First-principles data

As<sub>Sn</sub> in orthorhombic GeSiCSn in I2<sub>1</sub>2<sub>1</sub>2<sub>1</sub> (site fraction 1/8) was studied in DFT-HSE06, where its calculated largest spacing between adjacent energy levels near the Fermi level equals 0.466 eV and its calculated HOMO-LUMO gap equals 0.000 eV.
Within DFT-r2SCAN, YHI2 in R3m (remark: doubtful) is found to have a conduction-band effective mass of 0.84 m0.
Within DFT-r2SCAN, a (10-10) slab of hexagonal Ti<sub>6</sub>Bi<sub>2</sub>P in P-62m (film 6.3 angstroms in thickness) is found to have an average DOS within approximately ±0.2 eV of the Fermi level of 1.153 states/eV per atom.
Tl<sub>Al</sub> (12-fold site) in cubic Fe<sub>5</sub>Al<sub>8</sub> in I-43m (site fraction 1/16) was studied in DFT-r2SCAN, where its unit-cell edge length a equals 8.863 angstrom, its average nearest-neighbor distance at the 12-coordinate dopant site equals 2.744 angstrom and its relative variation of the volume per atom equals 2.985 %.
Within DD-PBE0, Ru<sub>Si</sub> (site 2 of 5) in 15R-silicon carbide (site fraction 1/20) is found to have a calculated largest spacing between adjacent energy levels near the Fermi level of 1.531 eV and a calculated HOMO-LUMO gap of 1.531 eV. In experiments on undoped SiC (15R, R3m), the band gap is 3.02 eV (0 K, indirect).
Within PBEsol+DMFT, the (10-10) surface of YPd2Si in P63/mmc (3.7 Å film) is found to have a largest screened d-shell local moment in the paramagnetic phase of 0.023 μB, a max. d-shell μ<sub>inst</sub> of 0.718 μB and a mass enhancement factor of 1.013.
BaMg2AgIn in I4mm was studied in HISS, where its average DOS within approximately ±0.4 eV of the Fermi level equals 0.616 states/eV per atom.
A (010) slab of orthorhombic Cs<sub>2</sub>PdS<sub>2</sub> in Immm (film 11.0 angstroms in thickness) was studied in DFT-HSE06, where its calculated minimum direct band gap equals 1.780 eV.
A neutral Ga vacancy (4-fold site) in Sr2Cu4Ga3Sn in P-4m2 (30-atom cell) was studied in DFT-r2SCAN, where its mean outward relaxation of the nearest neighbours around the defect equals 0.141 angstrom and its maximum host-atom displacement equals 0.186 angstrom.
Va<sub>V</sub><sup>0</sup> in tetragonal ScV<sub>4</sub>Al<sub>8</sub> in I4/mmm (26-atom cell, chemical potentials of the pure elements) was studied in PET-OMat-S (machine-learned potential), where its E<sub>f</sub> equals 1.58 eV.
In<sub>Sn</sub> in hexagonal SrCaPd<sub>4</sub>Sn<sub>2</sub> in P-6m2 (site fraction 1/8) was studied in vdW-DF2 (remark: doubtful: it includes the strain energy of another functional's geometry), where its substitutional energy equals -0.05 eV.
Ge substituting for Al in B20 PtAl in P213 (1 in 16) was studied in PET-OMat-S (machine-learned potential), where its substitutional energy equals 1.57 eV.
A (010) slab of monoclinic ordered AlP<sub>0.8</sub>As<sub>0.2</sub> in Cm (film 3.9 angstroms in thickness) was studied in r²SCAN+D4 (remark: doubtful: it includes the strain energy of another functional's geometry), where its surface energy γ equals 0.89 J/m2.
Within N12, Ta<sub>Rh</sub><sup>0</sup> in rhombohedral Ta<sub>3</sub>V<sub>3</sub>Rh<sub>2</sub> in R32 (cell size N<sub>atoms</sub> = 32) is found to have an average DOS within approximately ±0.4 eV of the Fermi level of 0.946 states/eV per atom.
Within DFT (LDA), In<sub>W</sub> in wolframite-type magnesium tungstate in P2/c (site fraction 1/4) (remark: doubtful: it includes the strain energy of another functional's geometry) is found to have a substitutional energy of 9.65 eV.
A (101) slab of tetragonal Sc<sub>2</sub>Cu<sub>2</sub>Sn in P4/mbm (film 4.7 angstroms in thickness) was studied in HSE12s, where its calculated E<sub>gap</sub> equals 0.00 eV.
Within AM05, a (101) slab of tetragonal Sr<sub>3</sub>Ti<sub>2</sub>O<sub>6</sub> in I4/mmm (film 3.8 angstroms in thickness) is found to have an average DOS within approximately ±0.2 eV of the Fermi level of 1.097 states/eV per atom.
Bi<sub>i</sub><sup>0</sup> in rhombohedral Mg<sub>2</sub>RhBiO<sub>6</sub> in R3 (cell size N<sub>atoms</sub> = 40) was studied in DFT-PBEsol, where its average DOS within approximately ±0.4 eV of the Fermi level equals 0.331 states/eV per atom.
Within HISS, In<sub>Cu</sub> in triclinic copper tungstate (site fraction 1/4) (remark: not the ground state; doubtful) is found to have a calculated largest spacing between adjacent energy levels near the Fermi level of 1.717 eV. In the lab, undoped CuWO4 (P-1) shows a band gap of 2.3 eV.
Within rVV10, monoclinic WMoSSe<sub>3</sub> in P2<sub>1</sub>/m is found to have a formation energy per atom of -0.63 eV per atom.
hexagonal Zr<sub>2</sub>Se in P6<sub>3</sub>/mmc was studied in r²SCAN+SOC, where its average DOS within approximately ±0.2 eV of the Fermi level equals 0.515 states/eV per atom.
Within DFT-HSE06, monoclinic KAgInCl<sub>6</sub> in C2 is found to have an average DOS within approximately ±0.2 eV of the Fermi level of 0.581 states/eV per atom.
Within DFT-PBEsol, a (110) slab of cubic ScPtPdIn in F-43m (film 9.2 angstroms in thickness) (remark: doubtful) is found to have an average DOS within approximately ±0.2 eV of the Fermi level of 0.495 states/eV per atom.
A neutral Ti vacancy in TiIrGe in P-62c (36-atom cell, from the pure elements) was studied in DFT-r2SCAN, where its E<sub>f</sub> equals 3.35 eV.